## anatase-type TiO2 with 4 substitutional P and 1 vacancy, all on the Ti sublattice, per 16-formula-unit cell, lowest-energy configuration in the search, zero-stress geometry, symmetry P1, a ≤ b along the parent anatase axes, single-domain crystal at constant strain, 0 K
DFT-LDA results
remark: the same calculation in r2SCAN+rVV10 missed its lab check
smallest principal component of the static permittivity tensor: 14.6
intermediate principal value of the static permittivity tensor: 21.3
ε_static (largest eigenvalue): 26.8

## rutile TiO2 with 1 Zn substituting for Ti and 1 Zn interstitial per 16 formula units, single-domain Cm phase, lowest-energy configuration sampled, clamped at its stress-free lattice, 0 K, parent rutile axes ordered a ≤ b
r²SCAN+rVV10 with PBEsol's Born charges and ε∞ results
remark: this method missed its lab check; the rutile cell can't hold a distortion that may lower it; undoped rutile TiO2 comes out much too soft
smallest principal component of the static permittivity tensor: 73.8
intermediate principal value of the static permittivity tensor: 125
ε_static (largest eigenvalue): 144

## perovskite SrHfO3 with 2 Na for Sr and 1 O vacancy in 8 formula units, lowest arrangement found, stress-free, space group Pm, pseudocubic axes a ≤ b ≤ c, single domain at 0 K and fixed strain
DFT-LDA results
remark: the same calculation in r2SCAN+rVV10 missed its lab check
smallest principal component of the static permittivity tensor: 22.2
intermediate principal value of the static permittivity tensor: 26.8
ε_static (largest eigenvalue): 28.1

## PbTiO3 in its perovskite form, (110) epilayer with +2% strain along both in-plane directions, space group P1, referred to pseudocubic axes a ≤ b, monodomain, constant strain, 0 K
DFT-LDA results
remark: the same calculation in r2SCAN+rVV10 missed its lab check; the cell is polar, so this may be a frozen ferroelectric's response; one mode may be slightly unstable
smallest principal component of the static permittivity tensor: 30.2
intermediate principal value of the static permittivity tensor: 164
ε_static (largest eigenvalue): 498

## LaLuO3 in its perovskite form, (111)-oriented single-domain P21/c film, misfit strain um = -2%, pseudocubic axes ordered a ≤ b ≤ c, 0 K, fixed-strain boundary conditions
r²SCAN+rVV10 with PBEsol's Born charges and ε∞ results
remark: not checked against measurements
smallest principal component of the static permittivity tensor: 24.3
intermediate principal value of the static permittivity tensor: 27.2
ε_static (largest eigenvalue): 29.9

## rutile TiO2 codoped with 2 Al_Ti and 1 Mo_Ti per 16 f.u., energetically lowest arrangement found, zero-stress geometry, Fmm2, a_rutile ≤ b_rutile, monodomain at 0 K, strain-clamped
DFT-LDA results
remark: the same calculation in r2SCAN+rVV10 missed its lab check; functionals disagree on whether it's polar; undoped rutile TiO2 comes out much too soft
smallest principal component of the static permittivity tensor: 117
intermediate principal value of the static permittivity tensor: 184
ε_static (largest eigenvalue): 219

## layered perovskite Sr5Ti4O13 (Ruddlesden-Popper type) with Ca occupying 4 of the Sr sites in every 2 formula units, lowest-energy ordering found, zero-stress cell, space group C2221, in-plane axes of the ideal RP cell labeled a ≤ b, single domain at 0 K under fixed strain
DFT-LDA results
remark: the same calculation in r2SCAN+rVV10 missed its lab check; functionals disagree over twofold along one direction
smallest principal component of the static permittivity tensor: 45.4
intermediate principal value of the static permittivity tensor: 160
ε_static (largest eigenvalue): 199

## Ruddlesden–Popper (RP) compound Ba4Ti3O10, (001) film at 0% biaxial strain, space group Fmm2, the ideal Ruddlesden-Popper cell's axes a ≤ b, single domain at 0 K and fixed strain
GGA-PBEsol results
remark: the same calculation in r2SCAN+rVV10 missed its lab check; the cell is polar, so this may be a frozen ferroelectric's response
smallest principal component of the static permittivity tensor: 39.1
intermediate principal value of the static permittivity tensor: 46.1
ε_static (largest eigenvalue): 73.8

## rutile TiO2 with 1 La for Ti and 1 Sb for Ti in 16 formula units, lowest arrangement found, stress-free, space group P1, the ideal rutile cell's axes a ≤ b, single domain at 0 K and fixed strain
DFT-LDA results
remark: the same calculation in r2SCAN+rVV10 missed its lab check; the rutile cell is partly reconstructed; the rutile cell can't hold a distortion that may lower it; a very soft mode makes the permittivity uncertain along one axis; functionals disagree over twofold along one direction; the cell is polar, so this may be a frozen ferroelectric's response; undoped rutile TiO2 comes out much too soft
smallest principal component of the static permittivity tensor: 76.6
intermediate principal value of the static permittivity tensor: 135
ε_static (largest eigenvalue): 421

## V-doped rutile TiO2 (4 V on Ti sites and 1 Ti vacancy per 12 formula units), lowest-energy ordering found, stress-free lattice, symmetry P1, ideal rutile axes chosen so that a ≤ b, single domain, mechanically clamped response at 0 K
DFT-LDA results
remark: the same calculation in r2SCAN+rVV10 missed its lab check; the cell is polar, so this may be a frozen ferroelectric's response; undoped rutile TiO2 comes out much too soft
smallest principal component of the static permittivity tensor: 83.8
intermediate principal value of the static permittivity tensor: 88.6
ε_static (largest eigenvalue): 136

## defective SrZrO3 in the perovskite structure with 1 O vacancy and 2 Zr-site Y per 8 f.u., lowest-energy config. found, stress = 0, SG Pm, pseudocubic a ≤ b ≤ c, single domain, 0 K, const. strain
DFT-LDA results
remark: the same calculation in r2SCAN+rVV10 missed its lab check; the cell is polar, so this may be a frozen ferroelectric's response
smallest principal component of the static permittivity tensor: 25.8
intermediate principal value of the static permittivity tensor: 28.4
ε_static (largest eigenvalue): 38.5

## BaTiO3 in the perovskite structure with 4 La and 4 Al substituting for Ba and Ti, respectively, per 8 f.u., one SQS cell, fully relaxed to zero stress, Cc symmetry, pseudocubic axes with a ≤ b ≤ c, single domain at 0 K, constant strain
r²SCAN+rVV10 with PBEsol's Born charges and ε∞ results
remark: this method missed its lab check
smallest principal component of the static permittivity tensor: 52.0
intermediate principal value of the static permittivity tensor: 54.7
ε_static (largest eigenvalue): 81.4

## perovskite BaTiO3 with 1 Nb for Ti and 1 N for O in 8 formula units, lowest arrangement found, stress-free, space group Cm, pseudocubic axes a ≤ b ≤ c, single domain at 0 K and fixed strain
r²SCAN+rVV10 with PBEsol's Born charges and ε∞ results
remark: this method missed its lab check; the cell is polar, so this may be a frozen ferroelectric's response
smallest principal component of the static permittivity tensor: 24.8
intermediate principal value of the static permittivity tensor: 55.3
ε_static (largest eigenvalue): 70.7

## Ta-site-substituted KTaO3 in the perovskite structure (6 Nb per 8 f.u.), one SQS model, zero stress, Cm phase, pseudocubic setting a ≤ b ≤ c, monodomain state at 0 K, mechanically clamped
GGA-PBEsol results
remark: the same calculation in r2SCAN+rVV10 missed its lab check; functionals disagree over twofold along one direction; the cell is polar, so this may be a frozen ferroelectric's response; one mode may be slightly unstable; the soft mode is very sensitive to the pseudopotentials
smallest principal component of the static permittivity tensor: 47.2
intermediate principal value of the static permittivity tensor: 74.1
ε_static (largest eigenvalue): 87.8

## perovskite BaTiO3 with 1 Ga for Ti and 1 interstitial H in 8 formula units, lowest arrangement found, stress-free, space group P1, pseudocubic axes a ≤ b ≤ c, single domain at 0 K and fixed strain
GGA-PBEsol results
remark: the same calculation in r2SCAN+rVV10 missed its lab check; the cell is polar, so this may be a frozen ferroelectric's response
smallest principal component of the static permittivity tensor: 32.5
intermediate principal value of the static permittivity tensor: 49.8
ε_static (largest eigenvalue): 197

## defective SrZrO3 in the perovskite structure with 1 O vacancy and 1 Zr-site Zn per 8 f.u., minimum-energy configuration among those sampled, fully optimized, P1 symmetry, a ≤ b ≤ c in pseudocubic notation, monodomain, clamped-cell response at 0 K
GGA-PBEsol results
remark: the same calculation in r2SCAN+rVV10 missed its lab check; the cell is polar, so this may be a frozen ferroelectric's response
smallest principal component of the static permittivity tensor: 27.5
intermediate principal value of the static permittivity tensor: 31.6
ε_static (largest eigenvalue): 35.8